Formula & Symmetry & Theory & Result \\
\hline
KAcTe2 & R-3m & r²SCAN+rVV10 & electron mass (in the ab plane) 0.45 m_e; electron mass (along c) 0.60 m_e \\
nitrogen tetroxide & P-1 & r²SCAN+rVV10 shifted to the HSE06 gap & refractive index at 589 nm (at 46° from a) 1.34; refractive index at 589 nm (at 30° from c) 1.98; refractive index at 589 nm (at 49° from a) 2.08 \\
InGeF5 & Immm & r²SCAN shifted to the HSE06 gap & onset of direct absorption at 1 per μm 5.18 eV; calculated onset above band gap 1.14 eV; onset of direct absorption at 10 per μm 5.29 eV; direct absorption at 589 nm 0.00 per μm; efficiency of an ideal solar cell 0.5 μm thick by direct absorption 0.0 % \\
FeWTa2 & P4/mmm & r2SCAN & bulk modulus 223 GPa \\